Calculated properties

Mg2HfRh4Sn in P4/mmm; r2SCAN meta-GGA; mean Bader basin volume (Mg) 5.1 Å³; mean Bader basin volume (Hf) 12.8 Å³; mean Bader basin volume (Rh) 21.3 Å³; mean Bader basin volume (Sn) 16.9 Å³